First-principles data

- bare α-Al2O3(0001), C atom (bonded to H and 3 F) of intact adsorbed CHF3, coverage 0.73 per nm²: r2SCAN on r2SCAN+rVV10 geometries (remark: less sure, as electrons probably drifted into a level that the hole pulls down) Bader charge of C (with the core hole, counting its charge) 0.83 e, adsorbate's gain of Bader electrons with the core hole (which overstates the charge transfer) 0.25
- reaction AlH(CH₃)₂* + TiI₄* → AlH(CH₃)₂I* + TiI₃* on the Al-terminated Al₃Ti(110) surface: r2SCAN+rVV10//rev-vdW-DF2 (remark: the same calculation in rev-vdW-DF2 missed its lab check; may include the slab's own magnetism) activation barrier from the separately adsorbed reactants 0.15 eV
- 6-cation-layer unsupported (001) slab of anatase TiO₂ (space group I41/amd), 2×2 cell, with 8 H2O taken up on each face per 57 Å² cell: r2SCAN+rVV10 (remark: not checked against measurements) mean cation Bader charge in cation layer 1 (counted from the surface, mean of both faces) 2.36 e, mean cation Bader charge in cation layer 2 (counted from the surface, mean of both faces) 2.36 e, mean cation Bader charge in cation layer 3 (counted from the surface, mean of both faces) 2.36 e
- free pair of neutral argon and ruthenium atoms, lowest electronic state found: scalar-relativistic r2SCAN highest occupied orbital energy (1.2 Å apart) -5.21 eV, highest occupied orbital energy (1.3 Å apart) -5.20 eV, highest occupied orbital energy (1.4 Å apart) -4.60 eV, highest occupied orbital energy (1.5 Å apart) -4.16 eV, highest occupied orbital energy (1.6 Å apart) -4.26 eV, highest occupied orbital energy (1.8 Å apart) -4.05 eV
- an adatom of Cl on free-standing monolayer 1T-SnS2: HSE06 (remark: such sites, shapes and spins missed their lab check) height of the Cl atom above the sheet's outer atomic plane (charge 0) 2.22 Å, Bader charge of the Cl atom (charge 0) -0.30 e, net spin moment (charge -1) 0.0 μB, distance from the Cl atom to its nearest neighbour, Sn (charge -1) 2.35 Å, height of the Cl atom above the sheet's outer atomic plane (charge -1) 2.89 Å, Bader charge of the Cl atom (charge -1) -0.59 e
- underdense amorphous InGaZnO₄ of density 5.24 g/cm³, O vacancy holding one H (charge 0; as H on metal; the missing O was bonded to 1 In, 1 Ga and 1 Zn; nearest metals Ga at 1.9 Å, Zn at 2.3 Å, In at 2.3 Å, Zn at 2.7 Å and In at 3.2 Å): HSE06 (remark: not checked against measurements; a learned potential made the glass; it may ionize in a larger cell) energy relative to the mean of the two neighbouring charge states (positive if this form is never stable) 0.18 eV
- adsorbate-free W (110) facet, surface W atom (bonded to 10 W, and to O of the adsorbate; 0.1 Å above the adsorbate-free surface's top heavy atom; one of 3 alike) beside intact adsorbed EtCOOH, coverage 0.88 per nm²: RPBE ΔSCF on r2SCAN+rVV10 geometries (remark: its lab check passed, but had no case like this) core-level W 4f7/2 binding energy (from the Fermi level, calibrated to one measured line) 31.39 eV, core-level W 4f7/2 binding-energy shift (relative to the substrate's own line) 0.00 eV
- cluster of 3 Sn atoms on α-cristobalite SiO₂(101) with 4.9 surface F per nm², lowest form found, unreacted with the surface: PBEsol (remark: the same calculation in r2SCAN+rVV10 missed its lab check) binding energy per atom against isolated adatoms (positive if bound) 1.92 eV, energy to detach one atom as an isolated adatom 3.14 eV
- *SiHI₃ → *SiHI₂ + *I over Mo(321): RPBE//rev-vdW-DF2 (remark: it probably has a faster way to split; no saddle, as the path falls straight to the products; a reactant or product has no intact minimum; further bonds break past the saddle) energy of the proposed path's top relative to the gas-phase reactant -3.32 eV
- polar o-phase (Pca21) Hf₀.₂₅Zr₀.₇₅O₂ containing uncompensated O vacancies at a site concentration of 3.12%, stress-free, one quasi-random Zr24Hf8O62 cell, lowest unconstrained path found for polarization reversal in 32 formula units: r2SCAN+rVV10 (remark: not checked against measurements; its saddle is one of uniform reversal; a path that begins at a vacancy wasn't tried) switching barrier 50.1 meV per formula unit
- C11b MoSi₂ with S substituted on Mo sites at the (114)[11̄0] symmetric tilt grain boundary, one solute atom per 0.81 nm²: RPBE (remark: not checked against measurements; the fracture surfaces are metastable) Rice-Wang change in the work of separation per solute atom (negative if embrittling) (solute at its most stable site on either fracture surface) -4.18 eV
- bare RuAl(110), surface Ru atom (bonded to H, 6 Al and 4 Ru; 0.1 Å above the adsorbate-free surface's top heavy atom) beside intact adsorbed Pt(MeCp)Me3, coverage 1.00 per nm²: RPBE ΔSCF on r2SCAN+rVV10 geometries (remark: its lab check passed, but had no case like this; partly dissociated, with a bond stretched by over 18%; at best metastable, as a reacted form is lower) core-level Ru 3d5/2 binding-energy shift (relative to the substrate's own line) -0.14 eV
- (001)-oriented monoclinic HfO₂ on amorphous SiO₂, mean line of the regular Hf atoms inside the monoclinic HfO2 in a stack: PBEsol ΔSCF on HSE06 geometries (remark: one small model of the interface) difference of the Hf 4f binding energy from that of gaseous HfF4 (the solid's counted from the valence band maximum of monoclinic HfO2, and the gas's from the vacuum level) -10.58 eV
- bare AlN(10-10), surface Al atom (bonded to 3 N, and to Cl of the adsorbate; level with the adsorbate-free surface's top heavy atom) beside intact adsorbed MoO2Cl2, coverage 1.08 per nm²: PBEsol ΔSCF on r2SCAN+rVV10 geometries (remark: its lab check passed, but had no case like this; partly dissociated, with a bond stretched by over 18%; its calibration, in a metal, may not carry over; at best metastable, as a reacted form is lower) core-level Al 2p3/2 binding energy (from the vacuum level of the adsorbate-free surface, calibrated to one measured line) 78.66 eV
- Pca2_1 HfO₂:Ca with 3.12% Ca on the cation sublattice and 1.56% compensating plus 1.56% uncompensated V_O on the O sublattice, stress-free, one quasi-random Hf31CaO62 cell: LDA (remark: not checked against measurements) lattice constant a 5.182 Å, lattice constant b 4.976 Å, lattice constant c 5.010 Å
- CH₂CHCHC* → CHCHCHC* + H* on N/Ti-terminated TiN(100): r2SCAN+rVV10//rev-vdW-DF2 (remark: the same calculation in rev-vdW-DF2 missed its lab check) activation barrier from the adsorbed reactant 1.28 eV
- hydroxylated monoclinic HfO2(-111), with 2.3 terminal OH and 2.3 bridging OH per nm², O atom (bonded to H and C, and to Hf of the surface; donating an H bond to O) of intact adsorbed BuOH, coverage 0.76 per nm²: PBEsol ΔSCF on r2SCAN+rVV10 geometries (remark: not checked against measurements) core-level O 1s binding-energy shift (relative to O bonded to H and C in gaseous BuOH) -0.77 eV
- bare (0001) face of ruthenium, reaction Ru(chd)(CO)3 → Ru(chd)(CO)3* (between the inhibitors; Ru(chd)(CO)3 = tricarbonyl(1,3-cyclohexadiene)ruthenium) at a full inhibitor layer of bis(dimethylamino)dimethylsilane (bound by SiMe2(NMe2)2 → SiC6H17N2* + ½ H2; 1.9 per nm²), 1.57 nm² cell, gas at 10 Pa: transition-state theory on optB88-vdW//r2SCAN+rVV10 (remark: not checked against measurements; from a constrained structure, not a true saddle; the inhibitors move aside, over an unknown barrier; the top may be a constrained point on the way into the layer; with estimated vibrations) log10 of the rate constant of the reaction from the adsorbed state in s⁻¹ (250 °C) 3.1
- gaseous TaH2Cl3⁺, doublet, rearranged, cation of: trichlorodihydridotantalum: ωB97X-D3(BJ) Hirshfeld charge on the Ta atom 0.73 e, least positive Hirshfeld charge on one H atom 0.08 e, most positive Hirshfeld charge on one H atom 0.10 e, least positive Hirshfeld charge on one Cl atom 0.02 e, most positive Hirshfeld charge on one Cl atom 0.04 e, Hirshfeld spin population on the Ta atom 0.86
- Cu(111) (clean surface), ordered monolayer of the carboxylic acid C12H25NO2 (R-COOH → RCOO* + ½ H2, R = 11-aminoundecyl), 4.55 molecules per nm², 1 per cell: rev-vdW-DF2 (remark: this kind of calculation missed its lab check) monolayer thickness (from the uncoated surface's top atom to the molecules', not counting H) 14.7 Å
- amorphous Hf2Si2O5N2, reaction Hf-N + NH3 → Hf-NH2 + H-N of one molecule with one Hf-N bond, at one 2 Å bond picked as typical, with the attacked Hf bonded to 5 O and 1 N, and the leaving N to 2 Si and 1 Hf at angles of 100° and 139° to the bond: r2SCAN+rVV10 (remark: a learned potential made the glass; the attacked bond doesn't fully break; a higher saddle may lie on the way) calculated gap of the cell at Γ (at the transition state) 3.59 eV
- O vacancy in an a-Al₂O₃ stack contacted on both sides by TiN(001) electrodes, 3.5 Å from the electrode's outer plane at interface 2, in the amorphous Al2O3, at a site bonded to 3 Al, 8.6×10¹³ per cm²: r²SCAN (remark: one site in one model; unstable Bader basins) number of Bader electrons that the electrode gains from the defect 0.00
- N vacancy near the interface of a Si₃N₄ layer on the polar faces of GaN, 1.2 Å into the amorphous Si3N4 from interface 1, the Ga face, (0001), of GaN against Si3N4, at a site bonded to 1 Ga + 2 Si: HSE06 (remark: one site in one model; this method missed its lab check) isotropic Si-29 hyperfine coupling of the atom with the most spin (charge state +2) -246.4 MHz
- Si(100)-(2×1), with one Cl on each dimer atom, etch step (*Si)2(*SiCl)GeCl + Cl2(g) → (*Si)2GeCl2 + *SiCl2 (Cl2 breaking the Ge-Si dimer bond; Ge in place of the reacting Si atom), 1.18 nm² cell: HSE06-D3(BJ)//r2SCAN+rVV10 (remark: not checked against measurements) adsorption energy before reaction (negative if bound) -0.19 eV, reaction energy (from the separated reactants to the product) -1.27 eV, reaction energy (from the separated reactants to the product, at the best site found) -1.37 eV